Computed values

According to PBEsol ΔSCF on r2SCAN+rVV10 geometries, a surface Al atom (bonded to 6 Ni and 2 Al, and to 2 F of the adsorbate; 0.2 Å above the adsorbate-free surface's top heavy atom) beside reacted XeF2 (split into Xe (with no bond to the surface) and 2 × F (on Al)) on clean NiAl(110) (areal coverage of 1.08 per square nanometer) (remark: its lab check passed, but had no case like this; other products may be lower) has a ΔEB(Al 2p3/2) relative to the substrate line of 1.09 eV.
At the transition-state theory on r2SCAN+rVV10 level, the reaction O-H* + SiMe3(NMe2) → O-SiMe3* + HNMe2 (SiMe3(NMe2) = (dimethylamino)trimethylsilane) on amorphous InGaZnO4 with 6.9 OH per nm² (1.16 nm² cell, gas at 10 Pa) (remark: this method missed its lab check on sticking probabilities; one patch of a glass that a learned potential made; the slab has a lower form) shows an Arrhenius Ea of the reaction from the adsorbed state at 250 °C of 0.61 eV, a lg(A/s⁻¹) for the forward reaction of the adsorbed reactant, T = 250 °C of 12.6, a lg(k/s⁻¹) for the reaction starting from the adsorbed state, 250 °C of 6.8, a log10 kr (reverse reaction, kr in s⁻¹) at 250 °C of -0.1 and a lg of the reactive collision probability at the surface at 250 °C of -3.6.
At the r2SCAN level, an O atom (bonded to 1 In, 1 Ga and 2 Zn; 2.82 Å from the defect) at interstitial H (charge -1; as H on metal; nearest metals Zn at 1.7 Å, In at 2.0 Å, In at 2.6 Å, Zn at 3.0 Å and Ga at 3.1 Å) in a-InGaZnO (In:Ga:Zn = 5:1:6) (remark: such values missed their lab check; a learned potential made the glass; usually not the lowest form at this charge) shows a nuclear quadrupole coupling constant C_Q of ¹⁷O of -2.96 MHz and an EFG asymmetry parameter η of 0.44.
According to PBEsol ΔSCF on r2SCAN geometries, Ga at the Si position complexed with P at the Si position in quartz (SiO2) (space group No. 154) (charge 0, atom: Ga with 4 O at 1.78 to 1.90 Å, part of the defect) (remark: such values missed their lab check, which had only other elements) has a Ga 2p core-level binding energy shift relative to substitutional Ga on the Si site in charge state -1 of 1.32 eV.
At the rev-vdW-DF2 level, an adlayer of CN on Cu(111) (0.9 nm² cell) shows a work function of the adsorbate-covered surface at 1.1 per nm² of 5.71 eV, a mean Bader charge per adsorbate at 1.1 per nm² of -0.59 e, a work function of the adsorbate-covered surface at 4.4 per nm² of 7.30 eV, a mean Bader charge per adsorbate at 4.4 per nm² of -0.54 e, a work function of the adsorbate-covered surface at 5.5 per nm² of 7.25 eV and a mean Bader charge per adsorbate at 5.5 per nm² of -0.54 e.
According to PBEsol on rescaled r2SCAN geometries, an unsupported nanowire of diameter 1.06 nm with its axis along [010], made of RhSi (space group No. 62) (20 atoms per unit cell, composition Rh10Si10, T = 300 K, transport along the wire axis) (remark: not checked against measurements; partly reconstructed from the ideal cut) has a ballistic conductance of 5.21 G₀, a specific ballistic conductance Gb/A of 0.460 ×10¹⁵ S/m², a conductance per unit cross section relative to bulk in the ballistic limit of 1.21 and a bulk-normalized conductivity (CRTA, same τ as bulk) of 0.644.
According to PBEsol, the band of the umbrella of CH3 bonded to Si (3 modes per cell) at the reacting site after the step O-H* + SiMe3Cl → O-SiMe3* + HCl on hydroxylated α-Al2O3(0001) with a bridging OH density of 15.3 nm⁻² (supercell cross-section 1.4 nm²) (remark: not checked against measurements; the product may have lower forms; rough, from few k-points) has an absolute IR intensity A per cell (E ∥ surface, both directions summed) of 96 km/mol.
According to PBEsol, polar Pca2₁ HfO2 with cation-site fractions of 6.25% Al and 6.25% Ta (σ = 0, Hf28Al2Ta2O64 SQS (one configuration), monodomain, direction 1 = longest axis, direction 3 = +P defined from the fluorite structure) (remark: not checked against measurements) has a second-order elastic constant C44 of 86 GPa, a second-order elastic constant C55 of 79 GPa and a second-order elastic constant C66 of 119 GPa.
At the DLPNO-CCSD(T)/CBS//B3LYP-D4 plus ωB97M-V/SMD solvation with no outer waters and a literature proton hydration energy level, the aqueous equilibrium C3H5N2⁺ ⇌ C3H4N2 + H⁺ (ligand, in any protonation state: imidazole) (remark: the same calculation in ωB97M-V/SMD missed its lab check; the method's mean absolute error on like measurements is 3.2 log units) shows an acid dissociation constant (pKa) at 25 °C of 5.6.
At the DD-PBE0 on HSE06 geometries level, La at the Hf position in ordered Hf0.5Zr0.5O2 (space group No. 7) (polar orthorhombic phase, Hf and Zr in alternate (001) planes, charge 0, spin 1/2, about C1 symmetry, nucleus: Zr with 7 O at 2.05 to 2.23 Å, 3.18 Å from the atom with the most spin) (remark: a lower, rearranged state exists; the defect's images may have set the spin's place) shows an e²qQ/h (⁹¹Zr) of 18.2 MHz and an atomic spin population (Voronoi partitioning) of -0.006 electrons.
According to RPBE, Co on Al's site in Al3Ti (space group I4/mmm) (the 2b Al site, D022 structure) (remark: not checked against measurements) has a relative formation energy of Co (most stable site = 0) under extreme Al-rich conditions, at which a native defect forms at no energy cost of 2.05 eV, a relative formation energy of Co (most stable site = 0) under extreme Ti-rich conditions, at which a native defect forms at no energy cost of 0.38 eV and a formation energy relative to the most stable Co site, at the midpoint of the chemical potential range of 0.85 eV.
At the ωB97M-V//ωB97X-D3(BJ) level, the gas-phase dissociative ionization e⁻ + LaCl3 → LaCl2⁺ + Cl + 2 e⁻ (remark: not checked against measurements) shows a thermodynamic energy threshold E_thr at 0 K of 11.25 eV.
According to RPBE on rescaled rev-vdW-DF2 geometries, F in place of one Cu atom 1.0 Å below the Al-terminated θ-CuAl2(001) surface (F relaxes off the site) (remark: the same calculation in rev-vdW-DF2 missed its lab check on pure metals) has a substitutional formation energy E_f (μ_F from gaseous HF minus 1/2 H2, μ_Cu from bulk solid Cu) of -0.37 eV and a segregation energy relative to the equivalent site 3.5 Å below the surface (negative if this site is favored) of -1.52 eV.
According to HSE06, O-vacancy defect in an a-In-Ga-O film composition of In:Ga = 3:1 (atomic) (O environment 2In + 1Ga, 5-site mean, EF at the conduction band edge, with respect to ½O2) (remark: a learned potential made the glass; not checked against measurements; some of its traps are shallow in r2SCAN, and may ionise in a larger cell) has an E^f (q = 0) of 3.63 eV.
At the r2SCAN ΔSCF on r2SCAN+rVV10 geometries level, an O atom (in C2H3O2; bonded to C, and to Al of the surface; one of 2 alike) of reacted acetic acid (split into C2H3O2 (on Al) and H (on N)) on clean AlN(10-10) (areal coverage of 1.08 per square nanometer) (remark: not checked against measurements; other products may be lower) shows a ΔEB(O 1s) relative to C-bonded O in AcOH gas of -0.28 eV, an O 1s binding-energy shift excluding final-state relaxation, relative to O bound to C in gaseous AcOH of 1.35 eV and an O 1s BE shift due to final-state effects, referenced to O bound to C in AcOH vapor of -1.63 eV.
According to optB88-vdW//rev-vdW-DF2, the reaction Ni(dmap)* → Ni(CH3N(CH3)CH2C(CH3)O)* + H* on Ni/Si-terminated NiSi(111) (dmap: 1-dimethylamino-2-propoxide) (remark: this method puts whole depositions too far uphill) has a reaction energy for separately adsorbed reactants and products of 0.35 eV.
At the r2SCAN+rVV10 level, the reaction Si-N + NH3 → Si-NH2 + H-N of one molecule with one Si-N bond in amorphous Si3N4 network (one typical bond, r = 1.74 Å, θ(Si–N–Si) = 118°/124° to it, nearest neighbors of attacked Si: 4 N, of leaving N: 3 Si) (remark: barely checked against measurements; a learned potential made the glass; other bonds change too; probably about 0.2 eV too low, to judge by coupled cluster on molecules; the highest of 2 saddles; the attacked bond doesn't fully break; a higher saddle may lie on the way) shows a TS energy (relative to the isolated molecule and bare glass) of 3.06 eV.
According to rev-vdW-DF2, Ru(chd)(CO)3 adsorbed on Ru(0001) precovered with 10.1 H per nm² (1.59 nm² cell, chd: 1,3-cyclohexadiene) (remark: the search may have missed a lower arrangement of the layer) has a shortest Ru(adsorbate)–Ru(surface) bond length of 2.75 Å, a nearest surface Ru distance from adsorbate C of 2.12 Å, a nearest surface Ru distance from adsorbate O of 2.15 Å, a longest Ru-C bond length in the adsorbate of 2.26 Å, a longest C-C bond length in the adsorbate of 1.54 Å and an intra-adsorbate C–O bond length of 1.25 Å.
At the scalar-relativistic r2SCAN level, a free pair of neutral hydrogen and bismuth atoms (energetically most favorable electronic state identified) shows a highest occupied molecular orbital (HOMO) energy at r = 1.3 Å of -5.55 eV, a highest occupied molecular orbital (HOMO) energy at r = 1.4 Å of -5.52 eV and a highest occupied molecular orbital (HOMO) energy at r = 1.5 Å of -5.50 eV.
According to r2SCAN+rVV10, polar orthorhombic (Pca21) HfO2 with La on 6.25% of the cation sites, Gd on 6.25% of the cation sites and compensating vacancies on 3.12% of the O sites (stress-free, one quasi-random Hf28La2Gd2O62 cell, uniform polarization reversal with the polar and spacer layers swapping roles) (remark: this method missed its lab check; includes an atom's hop to another site; real films switch at far lower fields) has a forward-switching intrinsic Ec, from the steepest gradient of the energy–polarization path of 13.1 MV/cm and an Ec (intrinsic, max. path slope, backward) of 8.1 MV/cm.
At the r2SCAN-D4/SMD//B3LYP-D4 with no outer waters level, the aqueous half-reaction [MoO(OH)4]⁻ + H2O + H⁺ + e⁻ ⇌ [Mo(OH)5(H2O)]⁻ (remark: the same calculation in ωB97M-V/SMD missed its lab check; the method's mean absolute error on like measurements is 0.26 V) shows a standard electrode potential relative to the standard hydrogen electrode (SHE) of -1.16 V.
According to DD-PBE0 on r2SCAN geometries, Al_i in amorphous Y2Si2O7 (+1 charge state, Fermi level at the middle of the gap, averaged over supercells using the most stable site in each) (remark: not checked against measurements; a learned potential made the glass) has a dissolution energy with respect to a free Al atom of -4.92 eV.
At the PBEsol ΔSCF on r2SCAN+rVV10 geometries level, a C atom (bonded to 3 H and C) of gaseous ethanethiol (EtSH) (single molecule in vacuum) shows a C 1s core ionization energy (vacuum-level reference, calibrated using one measured peak) of 290.92 eV and a shift in C 1s core ionisation energy relative to carbon attached to 4 H in CH4 gas of 0.08 eV.
At the HSE06 level, defect complex of Al_Ga and H near the interface of amorphous SiO2 on amorphous InGaZnO4 (6.4 angstroms inside the InGaZnO4 (amorphous) from interface 1) (remark: one site in one model) shows a total spin magnetic moment (q = +1) of 0.00 Bohr magnetons.
At the RPBE//r2SCAN+rVV10 level, the reaction F* + H* → HF (ligand's removal by adsorbed hydrogen; following HF → F* + H*) on clean (111) surface of Ir (periodic surface cell, 1.02 nm²) (remark: not checked against measurements) shows a forward barrier from the beginning of the reaction path of 0.55 eV and a barrier for the back reaction of the adsorbed products of 0.71 eV.
According to optB88-vdW//PBE0-D3(BJ), the gas-phase reaction SiH(CH3)3 → SiH(CH3)2 + CH3 (remark: not checked against measurements) has a reaction enthalpy ΔrH at T = 298 K of 362.7 kJ mol⁻¹.
At the r2SCAN+rVV10 level, a 3-layer stack of MoSe2 in AbA CaC AbA stacking (sites lettered from the bottom, anions in capitals, doped by two symmetric gates, carriers at 300 K, atoms held fixed) (remark: not checked against measurements) shows a carrier fraction in layer 1 (counted from the bottom) at 0.3×10¹³ cm⁻² hole doping of 0.22, a carrier fraction in layer 2 (counted from the bottom) at 0.3×10¹³ cm⁻² hole doping of 0.56, a carrier fraction in layer 3 (counted from the bottom) at 0.3×10¹³ cm⁻² hole doping of 0.22, a layer-resolved carrier fraction (layer 1 from the bottom, ne = 0.3×10¹³ cm⁻²) of 0.23, a layer-resolved carrier fraction (layer 2 from the bottom, ne = 0.3×10¹³ cm⁻²) of 0.55 and a layer-resolved carrier fraction (layer 3 from the bottom, ne = 0.3×10¹³ cm⁻²) of 0.23.
At the LAK on r2SCAN geometries level, In2O3:H (Ia-3, [H] = 9.5×10²⁰ cm⁻³, 2.08% of O sites) (neutral dopants in a periodic supercell, undoped r2SCAN lattice parameters, without SOC) (remark: the same calculation in HSE06 missed its lab check) shows an absorption-edge blueshift of the pristine host in the rigid-band approximation (RBA) at equivalent electron doping of 1.184 eV, an optical effective mass m*_opt from rigidly filling the undoped host's conduction band with as many electrons of 0.392 m0 and an unscreened plasma energy Ep for an equal density of conduction electrons in the frozen band structure of the undoped crystal of 1.83 eV.
At the transition-state theory on rev-vdW-DF2//r2SCAN+rVV10 level, the reaction MoCl5 → MoCl4* + Cl* at a full inhibitor layer of pivalic acid (bound by tBuCOOH → C5H9O2* + ½ H2; 3.9 per nm²) on clean TiN(100) (in-plane cell area 1.78 nm², pressure of the gas 10 Pa) (remark: not checked against measurements; a product has no bond to the surface, and might desorb; an unconfirmed saddle; each molecule is taken to wait as the bound ion; the reference layer relaxed to a lower form; with estimated vibrations) shows a log10 kr (reverse reaction, kr in s⁻¹) at 400 °C of -1.3.
According to LC-ωPBE-D3(BJ)/SMD//B3LYP-D4, the aqueous reaction HF + [B(OH)3(OSiH3)]⁻ → [BF(OH)3]⁻ + SiH3(OH) (1 M in pure H2O, no dissociation, no explicit solvent waters) (remark: ωB97M-V favors borates' fluorination far too much, to judge by measurements; the continuum hydrates HF too weakly; continuum solvation is poor at so high a charge) has a Gibbs free energy of reaction at 25 °C of -50.3 kJ mol⁻¹.
According to HSE06, Zn at the Mg position in MgO (space group No. 225) (most stable geometry for each charge state) (remark: the supercell may bias an open shell's anisotropy; not checked against measurements) has a lowest principal value of the elastic dipole tensor for q = +1, EF = E_VBM (positive = expansive) of 0.3 eV, a middle eigenvalue of the elastic dipole tensor, charge state +1, EF at the valence band maximum (positive for lattice expansion) of 0.3 eV and a maximum eigenvalue of the elastic dipole tensor Pij for q = +1 and EF = E_VBM (positive = expansive) of 3.2 eV.
According to r2SCAN, an O atom (bonded to 1 In and 3 Zn; 2.97 Å from the defect) at interstitial H (charge +1; as a hydroxyl; nearest metals Zn at 2.3 Å, Zn at 2.4 Å, Zn at 2.4 Å, Zn at 2.5 Å and Zn at 2.9 Å) in a-InZnO (In:Zn = 1:5) (remark: such values missed their lab check; a learned potential made the glass; includes a lasting rearrangement of the glass) has a nuclear quadrupole coupling constant C_Q of ¹⁷O of 2.53 MHz and an EFG asymmetry parameter η of 0.43.